Simulation summary

With r²SCAN, we obtain for rhombohedral In2Mg3B2 (space group R-3m) a crystal density of 4.58 g/cm3, a signed distance to the hull of all other phases (positive above) of 48 meV/atom, a cohesive energy per atom of 3.29 eV per atom and a Fermi-level density of states of 0.29 per eV per atom.

With r²SCAN, we obtain for Na3Ge (space group P42/mnm) a cell volume per atom of 30 Å³ per atom.

With r2SCAN+rVV10, we obtain for the tetragonal V7SbO20(1 0 2) surface (space group P4/n) a surface energy γ of 0.6 J/m^2.

With r2SCAN+rVV10, we obtain for rhombohedral ordered MgTe0.5S0.5 (space group R3m) a crystal density of 3.14 g/cm3, a signed distance to the hull of all other phases (positive above) of 97 meV/atom and a cohesive energy per atom of 3.57 eV per atom.

Calculations on rhombohedral Na8LiC3N15 (space group R3m) with r²SCAN yield an ε_inf of 2.50, a lowest optic-mode frequency ω_opt,min of 63 cm-1, a highest zone-centre vibrational frequency including the LO shift of 2144 cm-1 and a Pekar factor 1/ε_∞ − 1/ε_0 of 0.233.

With r²SCAN, we obtain for monoclinic GaCs3OS2 (space group P21/c) a cell volume per atom of 32 Å³ per atom.

Calculations on tetragonal BiMgBaH (space group P4/nmm) (wavelength: 980, thickness: 1000, diameter: 20, bias: 1, gap: HSE06, bands: hse06) with HSE06, with r2SCAN's spin-orbit correction yield a computed photodiode band gap of 0.77 eV.

Calculations on the orthorhombic Ac3C4(0 2 1) surface (space group Cmmm) with r²SCAN yield a surface energy γ of 0.7 J/m^2.